Computed values

[GGA-PBEsol] rock-salt HfC: phonon-limited resistivity along the most conductive direction at room temperature = 13.35 uOhm cm, maximum-to-minimum directional resistivity ratio = 1.00, resistivity due to phonon scattering at 77 K, calculated with Ziman's formula = 1.00 uOhm cm, temperature coefficient of the phonon-limited resistivity at room temperature = 0.513 % per K, Drude relaxation time at room temperature = 29.1 fs, PBEsol plasma energy = 3.55 eV
[r2SCAN meta-GGA] NbV2C in Cmcm: phonon-limited resistivity along the most conductive direction at room temperature = 15.00 uOhm cm
[GGA-PBEsol] Mn5Co6Si in Immm: phonon-limited resistivity along the most conductive direction at room temperature = 24.64 uOhm cm
[r2SCAN meta-GGA] Zr4GeN2 in Cmcm: phonon-limited resistivity along the most conductive direction at room temperature = 37.64 uOhm cm
[r2SCAN meta-GGA] Ti5Si2N3 in R-3m: phonon-limited resistivity along the most conductive direction at room temperature = 23.19 uOhm cm
[r2SCAN meta-GGA] Zn2Ti5N3 in R-3m: phonon-limited resistivity along the most conductive direction at room temperature = 40.09 uOhm cm
[GGA-PBEsol] K3In4Bi4 in C2/m: phonon-limited resistivity along the most conductive direction at room temperature = 116.05 uOhm cm, maximum-to-minimum directional resistivity ratio = 3.52, resistivity due to phonon scattering at 77 K, calculated with Ziman's formula = 46.15 uOhm cm, temperature coefficient of the phonon-limited resistivity at room temperature = 0.337 % per K, Drude relaxation time at room temperature = 5.9 fs, PBEsol plasma energy = 2.09 eV
[r2SCAN meta-GGA] Ti5Si3C in P6_3/mcm: phonon-limited resistivity along the most conductive direction at room temperature = 37.30 uOhm cm
[r2SCAN meta-GGA] Sc5Zr3N8 in R-3m: phonon-limited resistivity along the most conductive direction at room temperature = 11.73 uOhm cm
[r2SCAN meta-GGA] ErNi4As2 in P4_2/mnm: phonon-limited resistivity along the most conductive direction at room temperature = 23.96 uOhm cm
[GGA-PBEsol] Ba2NiSi3 in P-62m: phonon-limited resistivity along the most conductive direction at room temperature = 26.76 uOhm cm, maximum-to-minimum directional resistivity ratio = 7.17, resistivity due to phonon scattering at 77 K, calculated with Ziman's formula = 10.94 uOhm cm, temperature coefficient of the phonon-limited resistivity at room temperature = 0.365 % per K, Drude relaxation time at room temperature = 10.3 fs, PBEsol plasma energy = 2.75 eV
[r2SCAN meta-GGA] Nd2Ta3Si4 in P2_1/c: phonon-limited resistivity along the most conductive direction at room temperature = 57.67 uOhm cm
[r2SCAN meta-GGA] Sr2Pd3Sn5 in Ibam: phonon-limited resistivity along the most conductive direction at room temperature = 34.76 uOhm cm
[r2SCAN meta-GGA] La2Ni2Au in Cmmm: phonon-limited resistivity along the most conductive direction at room temperature = 31.88 uOhm cm
[r2SCAN meta-GGA] Er2Mo2Si2C in C2/m: phonon-limited resistivity along the most conductive direction at room temperature = 34.47 uOhm cm
[GGA-PBEsol] Y5Ti3N8 in R-3m: phonon-limited resistivity along the most conductive direction at room temperature = 26.44 uOhm cm, maximum-to-minimum directional resistivity ratio = 1.13, resistivity due to phonon scattering at 77 K, calculated with Ziman's formula = 2.92 uOhm cm, temperature coefficient of the phonon-limited resistivity at room temperature = 0.424 % per K, Drude relaxation time at room temperature = 7.0 fs, PBEsol plasma energy = 4.94 eV
[r2SCAN meta-GGA] Ti2AlGe3 in Pmmn, spin-orbit: if heavy: phonon-limited resistivity along the most conductive direction at room temperature = 15.40 uOhm cm, maximum-to-minimum directional resistivity ratio = 7.68, r2SCAN Ziman electron-phonon resistivity at 77 K, SOC-corrected where applicable = 2.86 uOhm cm, relative increase in electron-phonon resistivity with temperature at room temperature in r²SCAN (spin-orbit correction included, if any) = 0.386 % per K, τ_Drude (300 K, r2SCAN, SOC-corrected where applicable) = 17.5 fs, ωp (r2SCAN + SOC correction, if any) = 3.32 eV
[GGA-PBEsol] VMnGa5 in Cmmm: phonon-limited resistivity along the most conductive direction at room temperature = 51.34 uOhm cm, average phonon-limited current spin polarization = 32 %, abs(mean current spin polarization), e–ph scattering only = 32 %, highest spin polarisation of the phonon-limited conductivity along any direction = 56 %
[r2SCAN meta-GGA] HfNb3C4 in Pm-3m: phonon-limited resistivity along the most conductive direction at room temperature = 25.23 uOhm cm
[r2SCAN meta-GGA] Ca3Cu6Ga5 in Immm: phonon-limited resistivity along the most conductive direction at room temperature = 25.36 uOhm cm
[GGA-PBEsol] HfTi2O in Cmmm: phonon-limited resistivity along the most conductive direction at room temperature = 16.36 uOhm cm, maximum-to-minimum directional resistivity ratio = 2.02, resistivity due to phonon scattering at 77 K, calculated with Ziman's formula = 2.41 uOhm cm, temperature coefficient of the phonon-limited resistivity at room temperature = 0.400 % per K, Drude relaxation time at room temperature = 15.9 fs, PBEsol plasma energy = 3.66 eV
[r2SCAN meta-GGA] Sc5Se6 in C2/m: phonon-limited resistivity along the most conductive direction at room temperature = 30.12 uOhm cm
[r2SCAN meta-GGA] Mg3Ag2 in I4/mmm: phonon-limited resistivity along the most conductive direction at room temperature = 4.25 uOhm cm
[r2SCAN meta-GGA] LaNi2B2 in C2/c: phonon-limited resistivity along the most conductive direction at room temperature = 44.00 uOhm cm